First-principles data

Within optB88-vdW//rev-vdW-DF2, CH3 adsorbed on Mo(321) precovered with 10.8 F per nm² (1.11 nm² cell) (remark: the same calculation in rev-vdW-DF2 missed its lab check on clean surfaces) is found to have an energy of adsorption (negative = exothermic) of -1.79 eV and a coverage-induced change in adsorption energy from the clean surface (positive if weaker) of 0.97 eV.
Within r2SCAN, interstitial Rh in amorphous AlN (total cell charge +2, mean over cells of the lowest-energy site) (remark: a learned potential made the glass; charge or spin leaves the guest in some cells) is found to have a Bader charge of Rh of 0.19 e and a N↑ − N↓ of 1 μ_B.
Vacancy-mediated Sc diffusion in trigonal Ni2Al3 intermetallic (P-3m1) (starting from Sc_Ni + V_Ni, lowest-energy pair with Sc moved to the Al site) was studied in r2SCAN (remark: not checked against measurements; an upper bound; activation energies built on it missed their lab check), where its migration barrier within the (001) plane equals 2.56 eV, its upper bound on the 3D migration barrier equals 2.81 eV and its energy of the highest solute–vacancy exchange transition state above the lowest-energy solute–vacancy pair equals 1.68 eV.
A Ga atom (bonded to 4 O at 1.82 to 1.92 Å) in amorphous In-Ga-Zn oxide (In:Ga:Zn = 1:4:1) (defect-free, quenched sample 7) was studied in LAK on r²SCAN geometries (remark: such values missed their lab check; a learned potential made the glass), where its ⁷¹Ga quadrupole coupling C_Q (eQV_zz/h) equals 15.8 MHz.
Within HISS, a Ti-for-Ga substitution adjacent to H in an interstitial position (Ti_{Ga}–H_{i}) in β-Ga2O3 (Ga sublattice position coordinated by 6 O atoms, mean separation 2.00 Å, total spin magnetization 0 μB (charge state +2), 1 μB (charge state +1), metastable state of the +1 defect) (remark: the pair isn't bound at some charges; the host also self-traps holes; such barriers missed their lab check, and real ones can be far lower) is found to have a classical thermal barrier for hole capture from the 1D configuration-coordinate model, starting charge state +1 of 1.22 eV and an activation barrier for capture of a hole at charge +1, Marcus model of 1.05 eV.
A Cu-for-Si substitution (CuSi) in orthorhombic TiSi (titanium silicide) (Pnma) was studied in RPBE on r²SCAN geometries (remark: not checked against measurements), where its solution energy of Cu relative to bulk Cu and bulk Si equals 1.19 eV.
Within HSE06 ΔSCF on r²SCAN geometries, a Ga-for-Hf substitution adjacent to a Ta-for-Hf substitution (GaHf–TaHf) in ordered Hf0.5Zr0.5O2 (Pc) (polar orthorhombic phase, Hf and Zr in alternate (001) planes, charge -2, atom: O with 1 Ta at 1.90 Å, 2 Zr at 2.13 to 2.23 Å and 1 O at 2.43 Å, 1.9 Å from the defect) (remark: such values missed their lab check) is found to have an O 1s XPS chemical shift vs. the equivalent site in the defect-free crystal of -0.82 eV and an O 1s XPS chemical shift vs. the mean of all oxygen sites in the defect-free crystal of -0.58 eV.
V_C close to the interface between nitrided SiO2 and the polar faces of 4H-SiC (6.4 Å into the 4H-SiC from interface 1, the Si face, (0001), of 4H-SiC against nitrided SiO2, at a site bonded to 4 Si, Fermi level at the VBM of 4H-SiC, against graphite) was studied in HSE06 (remark: one site in one model; not checked against measurements), where its defect formation energy in charge state +2 equals 1.57 eV, its defect formation energy in charge state +1 equals 3.01 eV, its defect formation energy in charge state 0 equals 4.52 eV, its defect formation energy in charge state -1 equals 7.26 eV and its defect formation energy in charge state -2 equals 10.12 eV.